Within r2SCANh, WSr3O6 (P21/c, No. 14) is found to have an enthalpy of formation of -2.97 eV per atom.
Within r2SCAN+rVV10, Zr2ON2 (C2/m) is found to have an enthalpy of formation of -2.42 eV per atom.
Cr2Ho2C3 (C2/m, No. 12) was studied in r²SCAN, where its enthalpy of formation equals -0.38 eV per atom.
ordered Mg0.4Cd0.2Zn0.4Te (I-4m2, No. 119) was studied in r²SCAN, where its enthalpy of formation equals -0.75 eV per atom.
Within r2SCAN0, ordered Sr0.25Ca0.75O (Pm-3m, No. 221) is found to have an enthalpy of formation of -3.10 eV per atom.
Within r²SCAN, MoZnBaF7 (P21/c, No. 14) is found to have an enthalpy of formation of -3.10 eV per atom.
Within r2SCAN+U, VMn2O5 (C2/c, No. 15) is found to have an enthalpy of formation of -2.20 eV per atom.
Within r2SCAN+rVV10, CdKAs (P4/nmm, No. 129) is found to have an enthalpy of formation of -0.56 eV per atom.
Bi2Pt3S2 (I213, No. 199) was studied in HSEsol, where its enthalpy of formation equals -0.44 eV per atom.
Within HSE06, Cd2GeO4 (R-3, No. 148) is found to have an enthalpy of formation of -1.39 eV per atom.
Within r²SCAN, In8S (I4/mmm, No. 139) is found to have an enthalpy of formation of -0.06 eV per atom.
Within r2SCAN+rVV10, KGaTe2 (I-42d) is found to have an enthalpy of formation of -0.79 eV per atom.